Calculated properties

- m-hafnium oxide, W_Hf, charge -2, spin 1, about C1 symmetry, nucleus: O with 2 Hf at 2.01 to 2.04 Å and 1 W at 2.05 Å, 2.05 Å from the atom with the most spin: r²SCAN on HSE06 geometries (remark: this charge is never the stable one) electric quadrupole interaction constant eQV_zz/h of O-17 1.75 MHz, site spin magnetisation (Voronoi-cell integration) 0.098 electrons
- low quartz (silica), (Zr_Si–v_O) defect complex, charge +1, spin 1/2, about C1 symmetry, nucleus: O with 1 Si at 1.63 Å and 1 Zr at 1.89 Å, 4.57 Å from the atom with the most spin: r²SCAN on HSE06 geometries (remark: this charge is never the stable one) electric quadrupole interaction constant eQV_zz/h of O-17 -2.51 MHz, site spin magnetisation (Voronoi-cell integration) 0.013 electrons
- HZO (No. 7), Ga_Hf, polar orthorhombic phase, Hf and Zr in alternate (001) planes, charge +1, spin 1, about C1 symmetry, nucleus: O with 2 Hf at 2.09 to 2.19 Å, 1 Zr at 2.24 Å and 1 O at 2.26 Å, 5.03 Å from the atom with the most spin: r²SCAN on HSE06 geometries (remark: a lower, rearranged state exists) electric quadrupole interaction constant eQV_zz/h of O-17 -4.84 MHz, site spin magnetisation (Voronoi-cell integration) 0.368 electrons